compound	space group	system	theory	remark	substitution energy [eV]
Ru$_{3}$AuAl$_{4}$	Pmmm	Co substitutional on Ru (14-fold site), 1 of 12 replaced	HSE06	-	1.37
Cu$_{2}$ZnSiSTe$_{3}$	Cm	Ga substitutional on Zn, 1 of 4 replaced	HSE06	-	1.19
FrTl$_{3}$I$_{4}$	Cmmm	In substitutional on Tl (site 1 of 2), 1 of 12 replaced	r2SCAN	-	0.52
Mg2FeTaO6	R3	Mn substituting for Fe, 1 in 4	PBEsol	not the ground state	-0.85
Y$_{2}$Cu$_{7}$Al	P$\bar{4}$m2	Ag substitutional on Cu (site 2 of 5), 1 of 28 replaced	GAM	-	0.04
SrMgAlSn$_{2}$	I$\bar{4}$m2	Bi substitutional on Sn, 1 of 10 replaced	rVV10	doubtful: it includes the strain energy of another functional's geometry	-0.01
ordered In$_{0.625}$Ga$_{0.375}$Te$_{0.125}$Se$_{0.875}$	P3m1	Hg substitutional on In (site 5 of 5), 1 of 15 replaced	SevenNet-l3i5+D3(BJ) (machine-learned potential)	-	0.93
kotulskite (PdTe)	P6$_{3}$/mmc	P substitutional on Te, 1 of 16 replaced	HSE06	-	0.74
ZrFeCo$_{4}$	F$\bar{4}$3m	Pt substitutional on Fe, 1 of 4 replaced	HSE06	doubtful: it includes the strain energy of another functional's geometry	-1.92
KCdCO$_{3}$F	P$\bar{6}$c2	N substitutional on O, 1 of 18 replaced	PBEsol	-	4.41
Au$_{3}$In$_{3}$BiSb$_{2}$	P3m1	Hg substitutional on Au (next to 4 In and 4 Sb), 1 of 12 replaced	PET-MAD-S 1.6 (machine-learned potential)	-	0.92
Ti4MoC4N	R-3m	Ru substituting for Mo, 1 in 4	PBEsol	-	1.73
PtCoO2	R-3m	Na substituting for Co, 1 in 7	LDA	doubtful: it includes the strain energy of another functional's geometry	0.30
TiSi2-type RuAl$_{2}$	-	Be substitutional on Al, 1 of 32 replaced	AM05	doubtful: it includes the strain energy of another functional's geometry	0.96
double perovskite Ca$_{2}$CoTeO$_{6}$	-	In substitutional on Ca, 1 of 8 replaced	r2SCAN+rVV10	doubtful: it includes the strain energy of another functional's geometry	4.97
AgAlSe$_{2}$O$_{8}$	C2/m	Ge substitutional on Al, 1 of 4 replaced	PBEsol	-	4.97